DFT (r2SCAN) run on YbPd2Pt (No. 123) (remark: doubtful) finished: average nearest-neighbor distance = 2.871 angstrom, average distance between Pt and its 12 nearest neighbours = 2.881 angstrom, average distance between Pd and its 12 nearest neighbours = 2.881 angstrom
DFT (r2SCAN) run on HfZrSbAs(11-20) surface (No. 164), 3.9 Å film finished: average nearest-neighbor distance = 2.681 angstrom, film thickness (nucleus to nucleus) = 3.193 angstrom, minimum nearest-neighbour distance = 2.619 angstrom
DFT (r2SCAN) run on CuHgSI(010) surface (No. 33), 4.2 Å film finished: average nearest-neighbor distance = 2.335 angstrom, film thickness (nucleus to nucleus) = 2.996 angstrom, minimum nearest-neighbour distance = 2.174 angstrom
DFT (PBEsol) run on stannite Cu2CdSiTe4(100) surface (No. 121), 15.2 Å film finished: average nearest-neighbor distance = 2.534 angstrom, film thickness (nucleus to nucleus) = 15.41 angstrom, minimum nearest-neighbour distance = 2.405 angstrom